## orthorhombic WIr₅ (space group Cmmm)
PET-OMAD-S (machine-learned potential) results
E_f: -0.22 eV per atom

## tetragonal WRuNi₂ (space group I4̄m2)
r2SCAN+rVV10 results
E_f: -0.02 eV per atom

## hexagonal TiAl₃ (space group P6₃/mmc)
PET-OMat-S (machine-learned potential) results
E_f: -0.33 eV per atom
expt.: TiAl3 (DO22, I4/mmm): formation enthalpy -146.4 kJ/mol (298 K)

## monoclinic BaSrIn₄O₈ (space group Pm)
HSE results
E_f: -1.96 eV per atom

## orthorhombic CsLu₂F₇ (space group Cmmm)
r²SCAN results
E_f: -4.15 eV per atom

## Ca3La3Rh3PdPt2 (space group C2)
r2SCAN+SOC results
remark: doubtful: it includes the strain energy of another functional's geometry
E_f: -0.79 eV per atom

## Rh2CuAl (space group P4/mmm)
SevenNet-l3i5 (machine-learned potential) results
E_f: -0.56 eV per atom

## tetragonal Ta₂Zr₅ (space group I4/mmm)
rev-vdW-DF2 results
remark: doubtful: it includes the strain energy of another functional's geometry
E_f: 0.06 eV per atom

## rhombohedral MnCo₃ (space group R3̄m)
optB86b-vdW results
remark: doubtful: it includes the strain energy of another functional's geometry
E_f: 0.18 eV per atom

## monoclinic Na₄AlInI₆ (space group C2/m)
PET-OMat-S (machine-learned potential) results
E_f: -1.01 eV per atom

## rhombohedral KInO₂ (space group R3m)
optB86b-vdW results
E_f: -1.76 eV per atom

## Ga7P2Bi2Sb3 (space group R3m)
GGA-PBEsol results
E_f: -0.07 eV per atom

## Ca2TiPtO6 (space group I4/m)
r²SCAN results
E_f: -2.57 eV per atom

## tetragonal W₂IrCu (space group I4/mmm)
r²SCAN results
E_f: 0.16 eV per atom

## Na2TiCrS4 (space group P2/m)
WC results
remark: doubtful: it includes the strain energy of another functional's geometry
E_f: -1.25 eV per atom

## monoclinic Ba₃Sr₃As₂PBr₃ (space group Cm)
GAM results
remark: doubtful: it includes the strain energy of another functional's geometry
E_f: -1.31 eV per atom

## cubic ReCu₄In (space group F4̄3m)
GGA-PBEsol results
E_f: 0.35 eV per atom

## tetragonal Y₃ZnCu₂ (space group P4/mmm)
PET-MAD-S 1.6 (machine-learned potential) results
E_f: -0.29 eV per atom

## monoclinic TiSnSe₄ (space group C2/m)
r2SCAN+D3(BJ) results
E_f: -0.80 eV per atom

## trigonal Rb₂TiCl₆ (space group P3̄m1)
DFT-LDA results
remark: doubtful: it includes the strain energy of another functional's geometry
E_f: -2.02 eV per atom
expt.: Rb2TiCl6 (Fm-3m): formation enthalpy -1767 kJ/mol

## tetragonal Ca₂IrAgC (space group P4/mmm)
DFT-LDA results
remark: doubtful: it includes the strain energy of another functional's geometry
E_f: -0.25 eV per atom

## CaSn2 (space group P-3m1)
GGA-PBEsol results
E_f: -0.47 eV per atom

## tetragonal GaAl₄As₂Bi₃ (space group I4̄m2)
GGA-PBEsol results
E_f: -0.03 eV per atom

## rhombohedral CaPbTe₂ (space group R3̄m)
GGA-PBEsol results
E_f: -0.99 eV per atom

## rhombohedral Ba₂Li₃Ge (space group R3̄m)
PET-MAD-S 1.6 (machine-learned potential) results
remark: doubtful: it relaxed to a cell whose proportions differ from the given one's by over 8%
E_f: -0.19 eV per atom

## K5AuCl4 (space group C2/m)
DFT-LDA results
remark: doubtful: it includes the strain energy of another functional's geometry
E_f: -1.67 eV per atom

## rhombohedral InGa₂B₂Sb₅ (space group R3m)
vdW-DF-cx results
remark: doubtful: it includes the strain energy of another functional's geometry
E_f: 0.30 eV per atom

## orthorhombic PdGe
HSE results
E_f: -0.57 eV per atom

## tetragonal CaY₂SbN (space group P4/mmm)
PET-MAD-S 1.6 (machine-learned potential) results
E_f: -1.24 eV per atom

## monoclinic W₂Ta₃ (space group C2/m)
HSE results
E_f: -0.06 eV per atom

## tetragonal Hf₂RhAg₃ (space group P4mm)
r²SCAN results
E_f: -0.25 eV per atom

## NbRu2Pt (space group P4/mmm)
HSE results
remark: doubtful: it includes the strain energy of another functional's geometry
E_f: -0.54 eV per atom